Computed values

With r2SCAN+D3(BJ), we obtain for a Ru_Ge center in germanium disulfide [P4₂/nmc, No. 137] (1 in 8) (remark: doubtful) a net spin moment of the cell of 1.999 μB and a largest spin moment on one atom of 0.954 μB.

Calculations on a RuScTa₂(010) slab [Immm, No. 71] (4.5 Å film) with DFT (PBEsol) yield a work function of 4.06 eV.

With r2SCAN meta-GGA, we obtain for Ga substituting for Mg in MgO [Fm-3m] (6.25% Ga) (remark: doubtful) a net spin moment of the cell of 0.968 μB and a largest spin moment on one atom of 0.400 μB.

Calculations on an Au₂Ni₄Si₇(001) slab [C2/m, No. 12] (7.5 Å film) with r2SCAN+SOC yield a calculated band gap of 0.00 eV.

With HSE06 hybrid DFT, we obtain for an Ir_Co center in Co₂Ga₃Ni [P4/mmm, No. 123] (1 in 8) a density of states within about 0.4 eV of the Fermi level of 0.230 states/eV per atom.

With r2SCAN meta-GGA, we obtain for a Hᵢ (q = 0) center in HfMgNi₄ [F-43m, No. 216] (24-atom cell, from the pure elements) a formation energy of 0.32 eV.

With HSE06 hybrid DFT, we obtain for a NbNi₃(0001) slab [R-3m, No. 166] (12.8 Å film) a work function of 4.94 eV.

Calculations on a Cd_Ag center in AgCuSi₂Sr [I-4m2, No. 119] (1 in 5) with r2SCAN+SOC (remark: doubtful: it includes the strain energy of another functional's geometry) yield a substitution energy of 0.10 eV.

With r2SCAN meta-GGA, we obtain for Ge₃LaPt [I4mm, No. 107] a lattice constant a of 4.533 Å, a lattice constant c of 9.883 Å, a density of 9.025 g/cm³, a mean distance to the nearest neighbour of 2.639 Å and a shortest distance between two atoms of 2.464 Å.

With r2SCAN meta-GGA, we obtain for SiTiW [Pnma, No. 62] a density of states within about 0.4 eV of the Fermi level of 0.438 states/eV per atom.

Calculations on an AuNi₂Sb₂Sn₂(0001) slab [R-3m, No. 166] (8.8 Å film) with DFT-LDA yield a density of states within about 0.2 eV of the Fermi level of 0.644 states/eV per atom.

Calculations on a neutral C vacancy (next to 4 Nb and 2 Ta) in TaNb4VC3 [P1] (36-atom cell, from the pure elements) with MACE-MPA-0 (machine-learned potential) yield a formation energy of 2.37 eV.

With DFT (PBEsol), we obtain for N₂YZr [P4/mmm, No. 123] (remark: without LO-TO splitting) a highest zone-center phonon frequency of 527 cm-1.

When Cu2GeS3 (Cc) is measured, the formation enthalpy is -213.7 kJ/mol (298 K, EMF). Calculations on monoclinic copper germanium sulfide with DFT-LDA (remark: doubtful: it includes the strain energy of another functional's geometry) yield a formation energy of -0.44 eV/atom.

Calculations on SrCa2Zn9 [R-3m] with HSE06 hybrid DFT yield a density of states within about 0.4 eV of the Fermi level of 0.348 states/eV per atom.

With MACE-MPA-0+D3(BJ) (machine-learned potential), we obtain for AlAs₄Ca₄Ga₃O₄ [Cm, No. 8] a volume of 18.5 Å³/atom.